DFT results

1. hydroxylated α-cristobalite SiO₂(101) (single silanols, 4.9 OH/nm²), band of the Si-O stretch of O bonded to Hf and Si (mixed with the Hf-O stretch of O bonded to Hf and Si; one mode per cell) at the reacting site before the step Hf-O-H* + SiH3(NiPr2) → Hf-O-SiH3* + HNiPr2 (earlier: HfCl4 binds at O-H and loses Cl as HCl, then H2O replaces the grafted group's Cl with OH, releasing HCl (three times)), cell area 1.6 nm²: DFT-PBEsol (remark: such values missed their lab check in r2SCAN+rVV10) ν̃_harm 1036 cm⁻¹
2. Si(111) slab with a single H atom adsorbed on every top-layer atom, loss peak (mostly the Si-H stretch of SiH bonded to three Si) in the infrared difference spectrum (after less before, reacting groups only, field normal to the surface, 20 cm-1 line width) of the step Si-H* + MoO2Cl2 → Si-MoO2Cl* + HCl, cell area 1.2 nm²: r2SCAN+rVV10 (remark: the product may have lower forms) ν̃_harm 2150 cm⁻¹